Simulation summary

a mean-field microkinetic model on r2SCAN+rVV10//rev-vdW-DF2 (worse than guessing on published processes) predicts that thermal ALD of Ir on Ir(111) from Ir(hfac)(CO)2, then N2O (doses: 10 Pa for 2 s then 100 Pa for 10 s, with 5 s purges, hfac: hexafluoroacetylacetonate) (remark: this model missed its lab check; the model has no sink for the precursor's carbon, so any that stays limits growth; no sign that the precursor is stable) has a highest temperature of the ALD window (scanned from 50 to 400 °C) of 400 °C.
a mean-field microkinetic model on RPBE//rev-vdW-DF2 (worse than guessing on published processes) predicts that the CpRh(C2H4)2/purge/Si2H6/purge sequence for thermal RhSi ALD on MnP-structured RhSi(011) with Si termination (cell axes b < a < c) (doses: 10 Pa for 2 s then 100 Pa for 10 s, with 5 s purges) (remark: this model missed its lab check; the model has no sink for the precursor's carbon, so any that stays limits growth; no growth of RhSi; that may be false, as this functional puts deposition too far uphill) has a net Rh growth per cycle (100 °C) of 0.00 atoms/nm², a net Si growth per cycle (100 °C) of 0.00 atoms/nm², a net Rh growth per cycle (200 °C) of 0.00 atoms/nm², a net Si growth per cycle (200 °C) of 0.00 atoms/nm², a net Rh growth per cycle (300 °C) of 0.00 atoms/nm² and a net Si growth per cycle (300 °C) of 0.00 atoms/nm².
PBEsol ΔSCF on r2SCAN+rVV10 geometries predicts that a surface O atom (bonded to H and Hf, and to Al of the adsorbate; 0.2 Å below the adsorbate-free surface's top heavy atom) beside the adsorbed product of the step O-H* + AlMe2(OiPr) → O-AlMe(OiPr)* + CH4 on hydroxylated monoclinic HfO2(-111), with 2.3 terminal OH, 2.3 bridging OH and 2.3 H2O per nm² (coverage 0.76 per nm²) (remark: its lab check passed, but had no case like this; the product may have lower forms) has a core-level O 1s binding energy (from the vacuum level of the adsorbate-free surface, calibrated to one measured line) of 537.28 eV and a core-level O 1s binding-energy shift (relative to the substrate's own line) of 2.39 eV.
RPBE//rev-vdW-DF2 gives the reaction AlH2(dmap)* → AlH2* + dmap* on Al/Cu-terminated θ-CuAl2(101) (dmap: 1-dimethylamino-2-propoxide) (remark: this method puts whole depositions too far uphill; a bond is so stretched that an adsorbate may be little more than its pieces) a reaction energy (each species adsorbed separately) of 0.55 eV.
ωB97X-D3(BJ) predicts that the formation of MoH2(CH2CHCHCH2)2 from Mo(CH2CHCHCH2)2 and H2 by gas-phase oxidative addition has a Hirshfeld charge on the Mo in the first reactant of 0.45 e, a H-H distance (reacting bond in the second reactant) of 0.76 Å and a H-H Mayer bond order (reacting bond in the second reactant) of 1.00.
r²SCAN gives an oxygen-for-selenium substitution neighboring a niobium-for-tungsten substitution (O_Se–Nb_W) in 2H-WSe2 (2H polytype, at the measured lattice, charge -1, Cs symmetry, local vibrational mode: the 4th highest of 5, mostly of atoms other than the defect's O) (remark: may lie within the host's longitudinal optical band) a share of the mode's kinetic energy (on a Nb 2.11 Å from the defect's O) of 0.41, a share of the mode's kinetic energy (on a nearby Se, the highest in share of 3 such) of 0.11, a share of the mode's kinetic energy (on a nearby Se, the 2nd highest in share of 3 such) of 0.04 and a share of the mode's kinetic energy (on a nearby Se, the 3rd highest in share of 3 such) of 0.04.
one-shot HSE06 on r2SCAN+rVV10 orbitals and geometries gives an unsupported 6-cation-layer HfO2 (001) slab cleaved from the monoclinic P21/c phase (2x1 cell, bare film, Sm-doped at 2 Hf sites with 1 O vacancy, cell area 53 Å², dopants in the 2nd cation layer) (remark: not checked against measurements; includes a move of the O vacancy to the surface) a solution energy (taking up bixbyite Sm2O3 and giving off monoclinic HfO2) of 0.399 eV per Sm.
r2SCAN on HSE06 geometries predicts that a magnesium-for-silicon substitution neighboring a boron-for-silicon substitution (Mg_Si–B_Si) in 4H-SiC (4H polytype, charge +1, spin 1, on the quasi-cubic site of Si and the quasi-cubic site of Si, about C1 symmetry, nucleus: Mg with 4 C at 2.15 to 2.29 Å, part of the defect, 2.15 Å from the atom with the most spin) (remark: the sign means little, as η is near 1) has a quadrupole coupling eQVzz/h of ²⁵Mg of -3.28 MHz.
r2SCAN molecular dynamics gives one impact of a neutral 25 eV Kr atom on reconstructed variant of F-bearing amorphous SiO2 (normal incidence, impact parameters 0.56 Å to F (1.4 Å deep) and 0.92 Å to Si (2.3 Å deep), slab at 0 K, depth measured from the topmost host atom, positive inward) (remark: one trajectory, not a mean; a learned potential made the glass) a distance from the projectile to its nearest atom (at 1.3 fs) of 3.38 Å, a distance from the projectile to its nearest atom (at 9.8 fs) of 2.74 Å, a distance from the projectile to its nearest atom (at 18.5 fs) of 2.15 Å, a distance from the projectile to its nearest atom (at 28 fs) of 1.84 Å, a distance from the projectile to its nearest atom (at 41.2 fs) of 2.04 Å and a distance from the projectile to its nearest atom (at 57.6 fs) of 2.07 Å.
r²SCAN gives InAlP2 (space group P-4m2) in which Cd replaces 6.25% of the In atoms (6.8×10²⁰ cm⁻³) (neutral dopants arranged periodically in an ordered alloy, fixed undoped r2SCAN cell, without spin-orbit interaction) (remark: not checked against measurements) a Fermi level below the valence band edge of 0.197 eV and a Fermi level below the conduction band edge of 2.088 eV.
r2SCAN+rVV10 predicts that the band of the bend of CH bonded to two C and two Mo (the 3rd highest in wavenumber of 3 such; one mode per cell) at the reacting site after the step aniline → NHPh* + H* (aniline dissociates at a bond to H) on bare Mo(110) (1.1 nm² cell) (remark: the product may have lower forms) has a share of the named motion in the band of 68 %.
r²SCAN gives a sodium-for-zinc substitution neighboring a chlorine-for-sulfur substitution (Na_Zn–Cl_S) in sphalerite (ZnS) (lowest-energy structure taken separately for each charge) (remark: not checked against measurements) an isotropic principal value of the elastic dipole (positive if it expands the crystal) (charge 0) of 7.6 eV.
HSE06 predicts that adjacent oxygen substituents on two tellurium sites of the same plane in free-standing monolayer 2H-MoTe2 (remark: not checked against measurements) has a formation energy when neutral (from O2 gas and solid Te) of -2.65 eV.
r²SCAN predicts that the recoil ejection of F from the surface of initially adsorbate-free Al(100) slab with F added at an areal density of 9.4 nm⁻² (fluorine at the very top of the slab, attached through 1 F–Al bond, recoiling perpendicularly outward, 0 K, 1.27 nm² cell) (remark: this method missed its lab check on differences between elements' cohesive energies) has a frozen-atom removal energy (to take neutral F far away with every atom frozen) of 7.16 eV.
rev-vdW-DF2 on r2SCAN+rVV10 geometries predicts that single Nb atom on freestanding 1T-HfS2 monolayer with two S vacancies at nearest sites on opposite faces (remark: not checked against measurements) has a barrier to pass through the sheet from where it lands of 1.76 eV.
CCSD(T)//ωB97X-D3(BJ) gives the gas-phase dissociative ionization e⁻ + Ta(NEt)Cl3 → TaCl3⁺ + NEt + 2 e⁻ (remark: not checked against measurements) a thermochemical threshold energy at 0 K of 13.89 eV.